With G0W0@ωB97X-D3(BJ)//ωB97X-D3(BJ), we obtain for gaseous SiCl(NCO) (name: chloro(isocyanato)silicon) (remark: not checked against measurements) a binding energy of occupied level 9 (counted from the highest, with levels of like energy grouped) of 20.1 eV, a binding energy of occupied level 10 (counted from the highest, with levels of like energy grouped) of 25.4 eV, a binding energy of occupied level 11 (counted from the highest, with levels of like energy grouped) of 29.4 eV and a binding energy of occupied level 12 (counted from the highest, with levels of like energy grouped) of 34.6 eV.